Calculated properties

1. molybdenum(III) oxide [R-3c]: r²SCAN+U free path beyond which half of the heat is carried at 300 K by the Boltzmann equation in r2SCAN+U 101.7 nm, share of the heat-carrying phonons' scattering that is by four-phonon collisions at 300 K by the Boltzmann equation in r2SCAN+U 2.3 %
2. La4Ti3O12 [R-3]: Boltzmann equation in r²SCAN share of the lattice thermal conductivity that is tunnelling between modes at 300 K by the Boltzmann equation in r2SCAN 23.44 %, ratio of the best direction's lattice thermal conductivity to the worst's at 300 K by the Boltzmann equation in r2SCAN 1.09, lattice thermal conductivity in r2SCAN at 300 K in the worst direction 2.65 W/(m K), mean width of the phonons, as a share of their frequency, at 300 K by the Boltzmann equation in r2SCAN 3.28 %, mean lattice thermal conductivity at 300 K by the Boltzmann equation in r2SCAN 2.80 W/(m K)